r2SCAN+SOC gives Al$_8$Cu$_3$Ag$_2$(110) (space group Cmmm, orthorhombic) (20.5 Å thick film) a near-Fermi-level density of states (DOS, window half-width ≈ 0.2 eV) of 0.258 states/eV per atom. MS-PBEl predicts that WTiB$_2$(010) (space group Pmc2$_1$, orthorhombic) (4.5 Å thick film) has a work function of 4.30 eV. SOGGA predicts that a Zr-for-Mg substitution in chalcopyrite MgSiP$_2$ (space group I$\bar{4}$2d, tetragonal) (1 in every 10 substituted) has a total magnetization of the cell of 1.925 Bohr magnetons and a maximum local spin moment of 0.717 Bohr magnetons. HISS gives Hg$_2$MgTe$_3$(010) (space group Cc, monoclinic) (13.7 Å thick film) (remark: doubtful: it includes the strain energy of another functional's geometry) a surface energy σ of 0.26 J/m2. GGA-PBEsol predicts that the (10-11) surface of Ti2Cr2C3 (space group R-3m) (12.7 Å film) has a surface energy σ of 3.21 J/m2. HSE gives TiLi$_2$Cs$_2$O$_4$ (space group P$\bar{1}$, triclinic) a theoretical largest energy gap near the Fermi level of 5.492 eV and a theoretical HOMO-LUMO energy gap ΔE$_{HL}$ of 5.492 eV. r2SCAN+D3(BJ) gives a 2D sheet of BiSbTe$_3$ (space group P2$_1$/m, monoclinic) (2 monolayers) a theoretical energy band gap of 0.75 eV. r²SCAN predicts that O substituting for F (next to 1 V) in Cs2VF4 (space group I4/mmm) (1 in 20) (remark: not the ground state; doubtful: the run may have ended in a false, metastable or unconverged electronic or spin state) has a substitution energy E$_{sub}$ of 1.76 eV. HSE predicts that Er$_2$Mg (space group I4/mmm, tetragonal) has a near-Fermi-level density of states (DOS, window half-width ≈ 0.2 eV) of 0.833 states/eV per atom, a spin polarisation in the vicinity of the Fermi level of -20.11 % and a maximum local spin moment of 2.803 Bohr magnetons. GGA-PBEsol gives a Ca-for-Mg substitution (site 2 of 2) in V$_2$Mg$_3$O$_8$ (space group Cmce, orthorhombic) (1 in every 6 substituted) a substitution energy E$_{sub}$ of -0.55 eV. HSE12 gives the (11-20) surface of LaZrPd2Sb2 (space group P-3m1) (9.1 Å film) a theoretical energy band gap of 0.00 eV. LDA gives Ga$_5$Rh$_6$Sc (space group Cmmm, orthorhombic) a near-Fermi-level density of states (DOS, window half-width ≈ 0.4 eV) of 0.379 states/eV per atom.